DFT results

1. baddeleyite (ZrO$_2$), germanium substitutional on zirconium paired with a nitrogen substitutional on oxygen, defect charge -1, O site with CN = 4, C1 point symmetry: r2SCAN length of the defect's N-Ge bond 1.860 Å, net integrated spin magnetization 0 Bohr magnetons
2. bixbyite In2O3 (space group Ia-3), Ge on In's site next to N on O's site, charge 0, C1 symmetry: RPBE at r²SCAN's lattice length of the defect's N-Ge bond 1.921 Å